Computed values

HgAt2 [I-42d] by PET-MAD-S 1.6 (machine-learned potential) => bulk modulus 11 GPa
NaCuH2S2 [Pm] by SevenNet-l3i5+D3(BJ) (machine-learned potential) => formation energy -0.46 eV per atom
C<sub>6</sub>H<sub>2</sub>B<sub>2</sub>Cl<sub>2</sub>Se<sub>4</sub> [P-1], -3% biaxial strain in the (001) plane, other dimensions held by r2SCAN+D3(BJ) => mean distance to the nearest neighbour 1.526 Å, shortest distance from Se to its first shell of neighbours 1.892 Å, longest distance from Se to its first shell of neighbours 1.925 Å
CaFeC [P4/nmm] by r2SCAN => volume 16.1 Å³ per atom
TiIr [P4/mmm], +5.4% shear strain between [001] and [100] by N12 => calculated band gap 0.00 eV; vs experiment: unstrained TiIr (phase not stated): band gap = 0 eV (a metal, no gap)
HfRhGa [P-62m] by HSE06 => volume 16.5 Å³ per atom
Yb<sub>3</sub>Ag<sub>2</sub>HgGe<sub>3</sub> [Imm2] by SevenNet-l3i5 (machine-learned potential) => transverse speed of sound in a polycrystal 1.595 km/s, elastic Debye temperature 189.6 K
TiWO5 [Pmc21], +1.5% uniaxial strain along [100] by r2SCAN => electron effective mass 1.09 electron masses
WSe2 [P-6m2], +3.6% shear strain between [11-20] and [1-100] by GFN1-xTB (tight binding) (remark: doubtful) => electron effective mass 0.65 electron masses
RhSn<sub>2</sub> [Pnma] by MACE-MPA-0 (machine-learned potential) => elastic Debye temperature 211.8 K
RuCo<sub>5</sub> [Cmmm] by HSE06 (remark: doubtful: it relaxed to a cell whose proportions differ from the given one's by over 8%) => formation energy -0.11 eV per atom
TiSn<sub>3</sub>SSe<sub>7</sub> [P3m1] by PET-MAD-S 1.6+D3(BJ) (machine-learned potential) => shear modulus (Hill average) 20.16 GPa, Young's modulus (Hill average) 51.24 GPa, elastic constant C11 112.8 GPa, elastic constant C12 35.87 GPa, elastic constant C13 13.45 GPa, elastic constant C33 38.47 GPa
ordered Ag<sub>2</sub>FeSnSe<sub>3.5</sub>S<sub>0.5</sub> [Pm], at 2 GPa by r2SCAN => calculated band gap 0.29 eV
Al<sub>2</sub>Co<sub>5</sub>Ni [I4/mmm] by PBEsol => density of states within about 0.2 eV of the Fermi level 1.407 states/eV per atom, spin polarisation near the Fermi level -75.31 %, largest spin moment on one atom 1.300 μB, orbital moment of the most magnetic element 0.078 μB
Fr<sub>4</sub>ZnP<sub>2</sub> [R-3m] by r2SCAN => elastic constant C13 6.79 GPa, elastic constant C33 30.59 GPa, elastic constant C44 4.62 GPa, Poisson's ratio (Hill average) 0.305, longitudinal speed of sound in a polycrystal 2.057 km/s, transverse speed of sound in a polycrystal 1.089 km/s
orthorhombic AlO3Ti [Pnma] by MACE-MPA-0 (machine-learned potential) => formation energy -2.97 eV per atom
Au<sub>5</sub>Co [Cmmm], spins alternating (010) planes by PBEsol => density 17.97 g/cm³, mean distance to the nearest neighbour 2.786 Å
cubic BaTiO<sub>3</sub>, -0.8% biaxial strain in the (001) plane by PBEsol => electron effective mass 0.57 electron masses; vs experiment: unstrained BaTiO3 (P4mm): electron mass = 6.5 m_e
B<sub>3</sub>P<sub>2</sub>As [Pmm2] by PBEsol (remark: doubtful) => mean electronic relative permittivity 9.586, long-wavelength refractive index (mean over directions) 3.096
Pb3ZnS4 [R-3m] by LDA (remark: doubtful: it includes the strain energy of another functional's geometry) => formation energy -0.56 eV per atom
TaZrInAl [P4mm] by PET-OMAD-S (machine-learned potential) => volume 18.7 Å³ per atom
Ir2NiCu2Al5 [Cm], +3% biaxial strain in the (010) plane, other dimensions held by PET-OMAD-S (machine-learned potential) => energy relative to the unstrained cell 22.18 meV/atom, mean in-plane stress, positive in tension 7.722 GPa
Li<sub>2</sub>Si<sub>3</sub>O<sub>7</sub> [Pbcm], -1.6% uniaxial strain along [100] by rigid-ion Morse (force field) => energy relative to the unstrained cell 0.776 meV/atom, uniaxial stress, positive in tension -1.264 GPa
ordered Hf<sub>0.75</sub>Zr<sub>0.25</sub>O<sub>2</sub> [R-3m], at 15 GPa by r2SCAN+rVV10 => electron effective mass 1.10 electron masses
Y<sub>2</sub>SnTe<sub>4</sub> [Cm], at 1 GPa by TASK (remark: doubtful) => electron effective mass 0.43 electron masses
BiSb<sub>3</sub>S<sub>2</sub>Se<sub>2</sub>Te<sub>2</sub> [Pm], -3.6% uniaxial strain along [100] by LDA => calculated band gap 0.24 eV
ordered CsCaAs<sub>0.25</sub>P<sub>0.25</sub>Sb<sub>0.5</sub> [Ama2] by r2SCAN (remark: doubtful) => hole mass (harmonic mean over directions) 3.702 m_e
Ni5Al2In [Cmmm] by r2SCAN => density of states within about 0.2 eV of the Fermi level 0.483 states/eV per atom
Sc2Ni4AlSi3 [P-4m2], +3.38% shear strain between [110] and [001] by PBEsol => calculated band gap 0.00 eV
SrSbS4 [P-1], +1.5% biaxial strain in the (001) plane by r2SCAN => calculated smallest direct gap 1.260 eV
ordered FeTe<sub>0.5</sub>Se<sub>0.5</sub>S [Pm], +3% biaxial strain in the (100) plane, other dimensions held by r2SCAN (remark: doubtful: the gap is so narrow that the bands may be crossed or inverted) => calculated band gap 0.10 eV
LaH2I [R-3m] by r2SCAN+rVV10 => volume 20.8 Å³ per atom